Simulation summary

formula	symmetry	case	functional	remark	effective mass of electrons [m_e]
Mg6CdHgF16	C2/m	-	DFT (PBE)	doubtful: the cell isn't fully relaxed	0.89
ordered W$_{0.5}$Mo$_{0.5}$O$_3$	Pmn2$_1$	sheet, 1-layer slab	r2SCAN+rVV10	-	0.52
BiSScTe$_2$	R3m	-	revPBE	-	0.66
InN$_5$Sc$_2$Y$_2$	I4mm	-	DFT (PBE)	doubtful: the gap is so narrow that the bands may be inverted	0.21
Br$_4$Hf$_2$N$_4$TiZr	Fmm2	-	r2SCAN+D3(BJ)	doubtful	0.56
AlInN$_{10}$Sc$_8$	P-1	-	DFT-LDA	-	0.32
CdPb$_3$SeTe$_3$	Amm2	-	DFT (PBEsol)	-	0.21
B$_6$N$_5$P	P31m	-	DFT-LDA	-	0.39
InO$_3$Sc	R-3	-	r2SCAN meta-GGA	-	0.45
As$_2$KMg$_4$RbS$_2$	C222	-	DFT (PBE)	-	0.16
GeI$_2$LaY	P2/m	-	r2SCAN+rVV10	-	0.35
ordered Hf$_{0.75}$Zr$_{0.25}$S$_2$	P-3m1	-	WC	-	0.54
C$_3$Ge$_2$Si$_5$	C2	-	DFT (PBEsol)	doubtful	0.25
chromium silicon tritelluride (CrSiTe$_3$)	R-3	-	PBE+D3(BJ)	doubtful: the gap is so narrow that the bands may be inverted	0.93
Ga$_3$O$_6$Sc	R-3	-	DFT (PBEsol)	-	0.34
Ba2ZrTiO6	P4mm	-	DFT (PBEsol)	-	0.61
CaH$_2$O$_2$	P-3m1	sheet, layer count 3	PBE+D3(BJ)	-	0.82
Li$_3$NaNb$_4$O$_{12}$	R3	-	DFT (PBEsol)	-	1.33
SrHCl	P4/nmm	-	WC	-	0.57
In$_2$Na$_{10}$SSe$_7$	Pm	-	DFT (PBEsol)	-	0.21
BiSb$_5$Se$_3$Te$_6$	Cm	sheet, 1-layer slab	DFT-LDA	-	0.10
AlGaInO$_6$Sc	R3	-	LAK	-	0.38
CdS$_2$Se$_2$Zn$_3$	Fmm2	-	DFT (PBE)	-	0.11
Al$_3$Ga$_4$O$_{12}$Sc	P1	-	r2SCAN+rVV10	-	0.35